First-principles data

Al_Zn-doped MgZnO2 (Pmc21) at 6.25% site fraction, 1.3×10²¹ Al/cm³, ordered alloy, periodic dopants in charge state q = 0, undoped lattice parameters from r2SCAN, w/o SOC
functional: r2SCAN
remark: the same calculation in HSE06 missed its lab check
optical band gap widening of the undoped host with the same number of electrons in the rigid-band model: 1.109 eV
optical effective mass m*_opt from rigidly filling the undoped host's conduction band with as many electrons: 0.506 m_e
bare plasma frequency ωp of the pristine host under rigid-band n-type doping to the same carrier density: 1.90 eV

(0001) surface of β-Si3N4 bearing 6.0 NH2 and 6.0 NH per square nanometer, band of the symmetric C-H stretch of CH2 bonded to C and N (mixed with the symmetric C-H stretch of CH3 bonded to N; one mode per cell) at the reacting site before the step N-Hf(NH2)(NEtMe)2* + NH3 → N-Hf(NH2)2(NEtMe)* + HNEtMe (earlier: Hf(NEtMe)4 binds at N-H and loses NEtMe as HNEtMe, then NH3 replaces the grafted group's NEtMe with NH2, releasing HNEtMe), lateral cell size 1.5 nm²
functional: r2SCAN+rVV10
remark: not checked against measurements
out-of-plane IR intensity per cell: 6.4 km/mol

amorphous SiO2 with 4.1 OH per nm², band of the Hf-N stretch of N bonded to two C and Hf (one mode per cell) at the reacting site after the step (O)2Hf(NEtMe)2* + H2O → (O)2Hf(NEtMe)(OH)* + HNEtMe (earlier: Hf(NEtMe)4 binds at O-H and loses NEtMe as HNEtMe, then the grafted group loses NEtMe as HNEtMe to another O-H), 1.5 nm² cell
functional: rev-vdW-DF2
remark: not checked against measurements; one small patch, and a learned potential made the glass; the product may have lower forms; less sure, as it couples to atoms that were held
out-of-plane IR intensity per cell: 0.6 km/mol

zircon-type ZrSiO4, Al_Si–H_i pair, charge -1, spin 1/2, about C1 symmetry, nucleus: Al with 4 O at 1.71 to 1.78 Å, part of the defect, 3.86 Å from the atom with the most spin
functional: HSE06
remark: this charge is never the stable one; the isotropic part lacks core polarization
smallest-magnitude principal value of the ²⁷Al hyperfine tensor: 2.83 MHz
aluminum-27 A-tensor principal value ranked second by magnitude: 2.90 MHz
principal ²⁷Al hyperfine coupling of largest magnitude: 4.33 MHz